Simulation summary

When thermal ALD of Ti5Si3 on Si/Ti-terminated Ti5Si3(0001) from TiCpCl3, then SiHCl3, then H2 (doses: 10 Pa for 2 s then 100 Pa for 10 s then 100 Pa for 10 s, with 5 s purges) is calculated with a mean-field microkinetic model on optB88-vdW//rev-vdW-DF2 (worse than guessing on published processes) (remark: this model missed its lab check; the model has no sink for the precursor's carbon, so any that stays limits growth; some by-products' volatility is assumed; etching, with solid TiC favoured; that may be false, as this functional puts deposition too far uphill), the net growth per cycle (GPC) of Si at 300 °C is -1.0 atoms/nm² and the net growth per cycle (GPC) of Ti at 300 °C is -1.7 atoms/nm².
When missing O atom near the interface of a SiO₂ film on Ge(001) (at a depth of 2.8 Å in amorphous SiO₂ from interface 2, 2-fold coordinated by Si) is calculated with DFT-HSE06 (remark: one site in one model; one charge is only metastable; not converged with the cell's size; this method missed its lab check; includes rebonding), the offset ΔQ of the potential energy minima in the configuration coordinate diagram, +2/0 is 15.6 amu^½ Å.
We ran DFT-HSE06 on Li on Al's site next to Mg on Al's site in wurtzite AlN (P63mc) (charge 0, spin 3/2, about Cs symmetry, nucleus: N with 2 Al at 1.86 Å, 1 Li at 1.97 Å and 1 Mg at 2.08 Å, with the most spin) and found that its spin-up minus spin-down p occupation in the atom's PAW sphere is 0.502 electrons.
We ran RPBE//rev-vdW-DF2 on Al(CH₂CHCH₂)(ads) on NiAl(100) with Al termination (remark: the same calculation in rev-vdW-DF2 missed its lab check; some starts fell apart, so it may be short-lived) and found that its formation energy E_f with respect to solid aluminum and gaseous CH₄ and H₂ is 2.77 eV.
We ran r2SCAN+rVV10//rev-vdW-DF2 on the reaction Rh(cod)(Cp)* → Rh(cyclo[CH2CH2CHCHCH2CHCHCH])(Cp)* + H* on Rh(211) precovered with 7.9 NH per nm² (1.78 nm² cell, cod: 1,5-cyclooctadiene) (remark: the same calculation in rev-vdW-DF2 missed its lab check on clean surfaces' barriers; any barrier to entering the layer is left out; the slab's lower magnetic state isn't used) and found that its saddle-point energy with respect to the gaseous reactant is -0.09 eV.
When orthorhombic hafnium(IV) oxide (Pca2₁, No. 29) (polar orthorhombic structure with a > c > b, pulled along [010], all other stress components relaxed to zero) is calculated with HSE06 on r2SCAN geometries (remark: on a coarse k-mesh that may miss the band edges), the band gap at the r2SCAN maximum stress is 4.89 eV.
When the reaction Al* + F* + SiI4(g) → AlI* + SiFI3(g) at a top Al atom (originally bonded to 5 F) on α-AlF₃(11-20) (surface area of 1.39 nm² per cell) is calculated with HSE06-D3(BJ)//r2SCAN+rVV10 (remark: not checked against measurements), the reaction energy of ligand uptake is -0.19 eV.
When randomly placed In atoms on Si sites in NiSi (Pnma) (12.0 per 100 lattice sites, or 24% of the Si sites) is calculated with DFT-PBEsol (remark: a cell changed shape, which a film might not allow), the r.m.s. atomic displacement √⟨u²⟩ relative to the lattice sites is 0.22 Å and the maximum principal strain across cells, referenced to the volume-matched perfect crystal, with an uncertainty of up to 2 percentage points is 4.7 %.
We ran r2SCAN+rVV10 on the band of the bend of OH bonded to Si (mixed with the motion of the slab's own bonds; the lower in wavenumber of 2 such; one mode per cell) at the reacting site before the step O-H* + SiMe3Cl → O-SiMe2Cl* + CH4 on amorphous SiO₂ slab bearing 4.1 OH per square nanometer of surface (in-plane cell area of 1.5 nm²) (remark: one small patch, and a learned potential made the glass; less sure, as it couples to atoms that were held) and found that its fraction of the band's vibrational character from the assigned motion is 70 %.
When HI adsorbed on Al-terminated γ-TiAl(110) precovered with 7.3 I per nm² (1.37 nm² cell) is calculated with rev-vdW-DF2 (remark: the surface itself rearranges; the layer rearranges into a lower form than its reference; the layer has a lower arrangement that the search missed; the search may have missed a lower arrangement of the layer; may include a further rebuilding of the surface), the net QTAIM charge on the adsorbate is -0.03 e, the ΔΦ (after minus before adsorption) is 0.05 eV and the highest harmonic wavenumber of the adsorbate is 2002 cm-1.
When an O atom (bonded to N) of intact adsorbed N2O on bare TiO₂ anatase (101) surface (surface coverage 0.86 nm⁻²) is calculated with PBEsol ΔSCF on r2SCAN+rVV10 geometries (remark: less sure, as electrons probably drifted into a level that the hole pulls down), the O 1s core-level binding energy (CLBE, from the surface's pre-adsorption vacuum level, aligned to one measured peak) is 540.68 eV and the oxygen 1s core-electron binding energy shift (ΔCEBE) from the same level in the substrate is 5.01 eV.
We ran binary-encounter-Bethe (BEB) theory on G0W0 levels//ωB97X-D3(BJ) on gaseous ScCl3(NMe3) (name: trichloro(trimethylamine)scandium) (remark: not checked against measurements) and found that its total ionisation cross section σ_ion for 12 eV electrons is 0.425 Å², its total ionisation cross section σ_ion for 15 eV electrons is 3.56 Å², its total ionisation cross section σ_ion for 20 eV electrons is 9.26 Å², its total ionisation cross section σ_ion for 30 eV electrons is 17.2 Å², its total ionisation cross section σ_ion for 50 eV electrons is 23.5 Å² and its total ionisation cross section σ_ion for 70 eV electrons is 24.7 Å².
When Al(CH3)2Cl adsorbed on Al-terminated Ni2Al3(10-11) is calculated with r2SCAN+rVV10//rev-vdW-DF2 (remark: the same calculation in rev-vdW-DF2 missed its lab check), the ΔE_ads (negative for stable adsorption) is -1.84 eV and the reaction energy to form it from solid aluminum and gaseous CH₄, HCl and H₂ is -1.61 eV.
When an In atom (bonded to 6 O; 3.59 Å from the defect) at interstitial H (charge -1; as a hydroxyl; nearest metals Ga at 2.4 Å, In at 2.6 Å, Ga at 2.7 Å, Ga at 2.8 Å and Ga at 3.1 Å) in a-InGaO (In:Ga = 1:2) is calculated with DFT-r2SCAN (remark: such values missed their lab check, which had only other elements; a learned potential made the glass; metals trap two of the electrons, and in HSE06 such forms are almost never as stable as charge +1; includes a lasting rearrangement of the glass), the indium-115 quadrupolar coupling C_Q is -181 MHz and the η (EFG) is 0.84.
When the reaction Mn* + 2 Cl* + en(g) → Mn vacancy + MnCl2(en)(g) (en = ethylenediamine) at a top Mn atom (originally bonded to 5 Cl) on MnCl₂(10-14) slab (surface area of 1.58 nm² per cell) is calculated with r2SCAN+rVV10 (remark: not checked against measurements), the overall reaction energy per atom removed is 0.87 eV.
When the aqueous-phase reaction of H2O with Ge(GeH₃)(OH)₂-GeH₃ (Ge cluster model) that breaks the Ge-Ge bond (+4 explicit H2O, pure H2O, associative) is calculated with PBE0-D3(BJ)/SMD//B3LYP-D4 (remark: this method missed its lab check; in ωB97M-V/SMD it lies below a neighboring minimum, so is no barrier from that side), the free energy of TS1 with respect to the isolated reactants at 25 °C (Ge–O formation with 2 H transfers) is 84.5 kJ mol⁻¹, the G_rel of the second TS (Ge–Ge bond rupture, 25 °C, zero at the isolated reactants) is 125.8 kJ mol⁻¹ and the TS3 free energy referenced to the free reactants (H transfer, 25 °C) is 124.1 kJ mol⁻¹.
When Cr on Ga's site in zinc-blende GaAs (F-43m) (charge 0, spin 3/2, about C3v symmetry, nucleus: As with 4 Ga at 2.45 Å, 6.25 Å from the atom with the most spin, mean of 3 alike) is calculated with DFT-HSE06 (remark: the isotropic part lacks core polarization; in a test radical the isotropic part was over 25% off the all-electron value), the isotropic hyperfine coupling to arsenic-75 is 5.10 MHz and the axial component T of the As-75 hyperfine tensor (A∥ = a_iso + 2T) is -0.36 MHz.
When the aqueous cleavage of the B-O bond of BF2-OSi(OH)3 (a cluster model of borosilicate glass) by H2PO4⁻ (3 further explicit waters, etchant at 1 mol/L, associative path) is calculated with r2SCAN-D4/SMD//B3LYP-D4 (remark: this method missed its lab check; the change with temperature is unreliable; rough, as its top isn't a saddle), the log10 of the per-bond transition state theory rate in s⁻¹ at 80 °C in 1 M etchant is 2.7 and the log10 of the per-bond transition state theory rate in s⁻¹ at 160 °C in 1 M etchant is 4.8.
When an O atom (neighbours Ga at 1.86 Å (which has 3 O), Ga at 1.88 Å (5 O), Zn at 1.92 Å (5 O); 2.76 Å from the defect) at an O vacancy holding one H (charge -1; as H on metal; the missing O was bonded to 1 In, 2 Ga and 1 Zn; nearest metals Ga at 1.5 Å, Zn at 1.7 Å, In at 2.4 Å, Ga at 2.5 Å and Ga at 2.9 Å) in amorphous form of InGaZnO₄ is calculated with DFT-r2SCAN (remark: not checked against measurements; a learned potential made the glass; it may ionize in a larger cell; metals trap two of the electrons, and in HSE06 such forms are almost never as stable as charge +1; without the cell's charged background, about 0.2 eV higher per unit of positive charge; with the core hole its sign may differ), the initial-state oxygen 1s core-electron binding energy minus its mean value in the film without defects is -0.38 eV and the initial-state ΔBE(O 1s) vs. the same atom without the defect is -0.55 eV.
We ran PBEsol ΔSCF on r2SCAN+rVV10 geometries on an O atom (bonded to C, and to 2 Zn of the surface) of intact adsorbed acetic acid on fluorinated w-ZnO(10-10), 11.9 F nm⁻² (surface coverage 0.75 nm⁻²) (remark: its lab check passed, but had no case like this; the surface is metastable, as it has a lower form) and found that its O 1s core-level binding energy (CLBE, from the surface's pre-adsorption vacuum level, aligned to one measured peak) is 538.68 eV and its oxygen 1s core-electron binding energy shift (ΔCEBE) from the same level in the substrate is 1.49 eV.
We ran r2SCAN + T-matrix on the point defect Mgᵢ in diamond (carbon) (net charge +2 e) (remark: not checked against measurements) and found that its lowest resonant phonon-scattering frequency, sharp or broad, from the scattering phase shifts is 11 THz.
We ran DFT-HSE06 on the (Hf_Al + V_Al) complex in alpha-aluminum(III) oxide (charge +2, spin 2, about C1 symmetry, nucleus: Hf with 6 O at 1.93 to 2.22 Å, part of the defect, 4.4 Å from the atom with the most spin) (remark: the ground state is unsure) and found that its local spin population from Voronoi analysis is -0.003 electrons and its d-projected spin magnetization within the atom's PAW sphere is -0.003 electrons.
We ran r2SCAN+rVV10 on the 8-formula-unit BaTiO₃ perovskite supercell with 1 Nd substituted for Ba and 1 Al for Ti (single SQS, zero stress, space group R3m, pseudocubic axes a ≤ b ≤ c) (remark: not checked against measurements; includes local shifts around the defects) and found that its average a-axis polar displacement of titanium atoms is 0.065 Å, its mean Ti polar displacement ⟨u_b⟩ is 0.065 Å and its mean polar displacement Δ_Ti along c is 0.065 Å.
When gaseous W(O)Et4⁺ (doublet, rearranged, cation of: tetraethyloxotungsten) is calculated with ωB97X-D3(BJ), the r(W-O) is 1.662 Å and the shortest W–C interatomic distance is 2.096 Å.
When Cu on Y's site in cubic Y2O3 (Ia-3) (charge -1, spin 1/2, on the Y site with 6 O at a mean 2.28 Å, about C1 symmetry, nucleus: Y with 6 O at 2.24 to 2.37 Å, 3.33 Å from the atom with the most spin) is calculated with DFT-HSE06 (remark: hardly checked against measurements for such a metal; the isotropic part lacks core polarization), the ⁸⁹Y hyperfine A-tensor eigenvalue of smallest magnitude is 0.74 MHz, the intermediate-magnitude principal component of A(⁸⁹Y) is 1.13 MHz and the largest-magnitude principal value of the ⁸⁹Y hyperfine tensor is 1.37 MHz.
We ran ωB97M(2) with measured sublimation enthalpies and rev-vdW-DF2's formation energy of the solid on the reaction Rh(CH2CHCH2)3(g) + AlH(CH3)2(g) → RhAl(s) + 11/3 CH3CHCH2(g) (remark: the same calculation in ωB97M-V missed its lab check) and found that its Δ_rH(298 K) is -3.69 eV.
When a Co atom (bonded to 4 C, and to Ir of the surface) of intact adsorbed dicobalt hexacarbonyl tert-butylacetylene on clean Ir(111) surface (surface coverage 0.63 nm⁻²) is calculated with r2SCAN ΔSCF on r2SCAN+rVV10 geometries (remark: its lab check passed, but had no case like this; partly dissociated, with a bond stretched by over 18%; its calibration, in a metal, may not carry over; at best metastable, as a reacted form is lower; less sure for a transition metal in a compound), the BE(Co 2p3/2) relative to the Fermi edge with single-line experimental calibration is 778.69 eV.
When one NO molecule in amorphous SiBCN with 8 at.% H (Si₂₈B₂₄N₅₄C₈H₁₀ model) (at one cell's bottleneck, in a ring of 5 Si, 2 B and 7 N atoms, centred 1.27 Å from the nearest atom of the undisturbed glass, closest contact N to H 2.08 Å) is calculated with rev-vdW-DF2 on r2SCAN+rVV10 geometries (remark: not checked against measurements; the glass is a bond-switching model; the search can miss sites where the gas takes an electron or reacts; for the intact gas, which may also react with the glass; a structure isn't fully relaxed; another electronic state may be lower), the activation energy for diffusion, from the most stable site to the top of the easiest path through the glass is 1.23 eV.
We ran ωB97X-D3(BJ) on the transition state of the gas-phase oxidative addition Mo(EtCp)2 + NH3 → MoH(EtCp)2(NH2) (triplet PES) and found that its breaking N–H bond length is 1.41 Å, its Mayer bond order of the breaking N–H bond is 0.39, its interatomic distance R(Mo-N) of the incipient bond is 2.11 Å, its Mo–N Mayer bond order (forming bond) is 0.52, its interatomic distance R(Mo-H) of the incipient bond is 1.73 Å and its Mo–H Mayer bond order (forming bond) is 0.56.
We ran DD-PBE0 on HSE06 geometries on the (C_O + Cl_O) complex in β-gallium sesquioxide (C2/m, No. 12) (charge 0, spin 1/2, on the O site with 3 Ga at a mean 1.91 Å and the O site with 4 Ga at a mean 2.01 Å, about Cs symmetry, nucleus: O with 3 Ga at 1.83 to 1.96 Å, 2.98 Å from the atom with the most spin, mean of 2 alike) (remark: this charge is never the stable one) and found that its isotropic hyperfine parameter a for ¹⁷O is -24.4 MHz, its electron–nuclear dipolar coupling constant T for ¹⁷O (A∥ = A_iso + 2T) is -6.32 MHz, its ¹⁷O quadrupolar coupling constant C_Q is 5.46 MHz and its local spin population from Voronoi analysis is 0.037 electrons.
When the reaction CH3OH* → CH3* + OH* on Ru(10-15) precovered with 8.9 CO per nm² (1.35 nm² cell) is calculated with harmonic transition-state theory on RPBE//rev-vdW-DF2 (remark: the layer rearranges into a higher form than its reference, and a lower one may exist; the search may have missed a lower arrangement of the layer; the reactant is unbound in this method, so this means little), the log10 k_fwd (s⁻¹) at 200 °C is -2.7, the log10 k_fwd (s⁻¹) at 300 °C is 0.2 and the log10 k_fwd (s⁻¹) at 400 °C is 2.2.
When an O atom (bonded to 2 Ga and 2 Zn; to 2 Ga and 1 Zn without the defect; 3.18 Å from the defect) at an O vacancy (charge 0; the missing O was bonded to 4 Zn; nearest metals Zn at 1.6 Å, Zn at 1.7 Å, Zn at 1.8 Å, Zn at 1.8 Å and Ga at 3.5 Å) in a-InGaZnO (In:Ga:Zn = 1:1:4) is calculated with LAK on r2SCAN geometries (remark: such values missed their lab check; a learned potential made the glass), the ¹⁷O quadrupolar coupling constant C_Q is 4.03 MHz.